Computed values

Lu$_2$CsF$_7$ (#65) by r²SCAN -> formation energy relative to the convex hull 0.0 meV per atom, cohesive energy per atom 5.69 eV/atom, calculated density 6.07 g/cc
RaMnCO$_3$F$_2$ (#176) by r2SCAN+U -> formation energy relative to the convex hull 0.0 meV per atom, calculated density 5.79 g/cc, spin-orbit-corrected formation energy per atom -2.704 eV/atom
K2GdF5 (Pnma) by r²SCAN -> formation energy relative to the convex hull 0.0 meV per atom, cohesive energy per atom 4.98 eV/atom, calculated density 4.21 g/cc
CuCsF$_5$ (#71) by r²SCAN -> formation energy relative to the convex hull 7 meV per atom, cohesive energy per atom 3.18 eV/atom, calculated density 4.27 g/cc